Simulation summary

When a neutral H interstitial (Hᵢ) in SrGe₂O₅ [P-1] (pure-element reservoirs, 48-atom supercell) is calculated with DFT-PBEsol, the formation energy is 1.12 eV. When an atomically thin sheet of Sn₂PtS₄Se₂ [Cm] (2L) is calculated with r²SCAN-L, the theoretical smallest direct gap is 1.488 eV. When the (10-10) surface of SrLa2Cu6 [P6/mmm] (6.4 Å film) is calculated with BEEF-vdW, the density of states within about 0.2 eV of the Fermi level is 0.865 states/eV per atom. When a neutral C-site vacancy (V_C) in Ti₂CGe [R-3m] (cell size N_atoms = 28) is calculated with rMS-RPBEl, the density of states within about 0.4 eV of the Fermi level is 0.542 states/eV per atom. When a Cd substitutional on Te (Cd_Te) in paratellurite (TeO₂) (1/16 substitution) is calculated with r²SCAN+rVV10, the substitution energy is 2.32 eV. We ran MS-PBEl on Mg substituting for Ti in TiTa2Sb [P42/mmc] (1 in 8) (remark: doubtful: it includes the strain energy of another functional's geometry) and found that its substitution energy is 1.35 eV. When Cu3Al2InSe6 [C2] is calculated with rVV10, the mean distance from Al to its 8 nearest neighbours is 2.657 Å and the mean distance from In to its 8 nearest neighbours is 2.784 Å. We ran OFR2 on In₂BiSe₄ [Imma] (remark: doubtful: it includes the strain energy of another functional's geometry) and found that its formation energy is -0.47 eV/atom. We ran DFT-PBEsol on a Sc substitutional on Hf (Sc_Hf) in Hf₃Zr₃RhSb₂ [P31m] (1/9 substitution) and found that its substitution energy is -0.06 eV. When Ta₂WMoO₁₁ [R3m] is calculated with optB88-vdW, the electron effective mass is 0.70 m_e. We ran DFT-HSE06 on a (010) thin film of Sc₃Ta₂NbC₆ (~14 Å thick ({11-20} of the parent hexagonal lattice)) and found that its density of states within about 0.2 eV of the Fermi level is 0.168 states/eV per atom. When the (110) surface of CaZnIn4 [Cmcm] (4.3 Å film) is calculated with DFT-HSE06, the work function is 3.96 eV.